Calculated properties

Calculations on BiSnTe3 (P21/m) with rev-vdW-DF2 yield a formation energy of -0.2 eV per atom.